[TASK] Ta2Sn3SSe9 (P3m1), Va_Ta^0 (site 1 of 2), 45-atom cell: N(E) within ~0.4 eV of EF = 0.246 states/eV per atom
[PET-MAD-S 1.6 (machine-learned potential)] TiW3 (Fm-3m), Ti_W^0 (next to 8 W), 32-atom cell, W-rich: E_form = 0.8 eV
[HSE06 hybrid DFT] Zr2PdAl2 (P4/mbm), (100) surface plane, 9.7 Å film: work function Φ = 3.4 eV
[DFT-LDA] Mg3ZnGe2O8 (R-3m): calculated largest gap near EF = 2.447 eV, calculated HOMO-LUMO gap = 2.447 eV
[r2SCAN meta-GGA] CuInGa4Se8 (P-42m), H_i^0, 28-atom cell: maximum atomic displacement in the host lattice = 0.211 angstrom
[mBEEF] Cu2P (P4/nmm), (100) surface plane, 10.9 Å film (remark: doubtful): work function Φ = 5.2 eV
[PET-OMAD-S (machine-learned potential)] La4YSe5 (I4/mmm), (110) surface plane, 8.9 Å film: surface energy γ = 0.4 J m⁻²
[vdW-DF-C09] CdGeN2 (I-42d), (110) surface plane, 8.6 Å film: VBM depth below vacuum = 5.4 eV
[r2SCAN meta-GGA] Y2IrRh (P4/mmm), neutral Ir vacancy, 32-atom cell, from the pure elements: E_form = 1.4 eV
[DFT (PBEsol)] IrCoNi2Al4 (I4mm): single-crystal elastic constant C33 = 214.9 GPa, single-crystal elastic constant C44 = 131.5 GPa, Poisson's ratio (Hill) = 0.341, isotropic aggregate VP = 5.903 km/s, transverse wave speed cT in a polycrystalline solid = 2.898 km/s, Debye temperature from elastic constants = 421.8 K
[PET-OMat-S (machine-learned potential)] Rb3NbS2Te2 (Fmm2): compression modulus = 12 GPa
[DFT (PBEsol)] NbRu2RhAl2 (P4mm), Ag_Ru (14-fold site), 1 in 8: N(E) within ~0.4 eV of EF = 0.578 states/eV per atom
[GW (G₀W₀@PBE)] Ga2PSb (Cm): calculated Eg (direct) = 1.074 eV
[vdW-DF2] NiCu3 (I4/mmm): N(E) within ~0.4 eV of EF = 0.533 states/eV per atom
[HSE06 hybrid DFT] Ba2MgF6 (I4/mmm), (100) surface plane, 6.0 Å film: calculated Eg (direct) = 7.944 eV
[GAM] Zn4S2SeTe (I-4), Sb_Se, 1 in 5 (remark: doubtful: it includes the strain energy of another functional's geometry): substitution energy E_sub = 2.3 eV
[DFT (PBEsol)] Cu3V2O8 (P21/c), Cl substituting for O (site 2 of 4), 1 in 16 (remark: not the ground state): N(E) within ~0.4 eV of EF = 0.291 states/eV per atom, electron spin polarization in an energy window around EF = -42.13 %, net spin magnetic moment per cell = 4.913 Bohr magnetons, largest on-site spin moment = 0.556 Bohr magnetons
[r2SCAN meta-GGA] monoclinic ZnWO4, Ga_W, 25% Ga: lattice parameter a = 4.604 angstrom, cell parameter along the b axis = 5.721 angstrom, unit cell dimension c = 4.976 angstrom, ⟨dNN⟩ (dopant site, 6-fold coordination) = 1.978 angstrom, relative change in mean atomic volume = -0.328 %
[r2SCAN meta-GGA] BaCu2In (R-3m), Ga_In, 1 in 8: N(E) within ~0.4 eV of EF = 0.500 states/eV per atom
[DFT (PBEsol)] MgAl4O7 (C2/c), Va_Al^0 (site 1 of 2), 48-atom cell: net spin magnetic moment per cell = 3 Bohr magnetons, largest on-site spin moment = 0.692 Bohr magnetons
[r2SCAN meta-GGA] Ti2CuAl (P2_1/m): heat of formation = -0.2 eV per atom
[r2SCAN meta-GGA] MgRh2Zn (P4/mmm), Rh_Mg^0, 32-atom cell, from the pure elements: E_form = 1.6 eV
[HSE06 hybrid DFT] Zr5TiN6 (P-3m1), Hf substituting for Ti, 1 in 4: substitution energy E_sub = -0.2 eV
[DFT (PBEsol)] Mn2CoAl (P4mm), (110) surface plane, 8.0 Å film (remark: doubtful): N(E) within ~0.2 eV of EF = 0.686 states/eV per atom, electron spin polarization in an energy window around EF = 16.66 %, largest on-site spin moment = 2.725 Bohr magnetons
[r2SCAN+SOC] ScCuGa2 (Cmcm), (010) surface plane, 9.6 Å film: N(E) within ~0.2 eV of EF = 0.473 states/eV per atom
[vdW-DF2] Ca2FeReO6 (P21/c), (010) surface, 5.5 Å film: calculated Eg = 0.2 eV [measured: bulk Ca2FeReO6 (monoclinic double perovskite, P21/c): band gap 0.05 eV (approximate, below 150 K, photoelectron spectroscopy)]
[PET-OMat-S (machine-learned potential)] SrRh2Al2 (P4/nmm): lowest zone-center optical phonon frequency (negative if imaginary) = 70.52 cm-1
[r2SCAN meta-GGA] Ni13Al3 (Amm2), Si_Al (next to 2 Al and 10 Ni), 1 in 6 (remark: doubtful): substitution energy E_sub = 0.0 eV
[rev-vdW-DF2] Ru3CuAl2 (P-3m1), (10-10) surface, 10.9 Å film (remark: doubtful: it includes the strain energy of another functional's geometry): surface energy γ = 2.5 J m⁻²
[HISS] Sn2HfF8 (C2/m), isolated sheet, 2 layers: calculated Eg = 6.0 eV
[HSE06+D3(BJ)] TaMoS3Se (Cm), isolated sheet, 1 layer (remark: doubtful: it includes the strain energy of another functional's geometry): heat of formation = -0.9 eV per atom
[SCAN+rVV10] V4MoPt5 (P4/mmm) (remark: doubtful: the cell isn't fully relaxed): N(E) within ~0.4 eV of EF = 0.632 states/eV per atom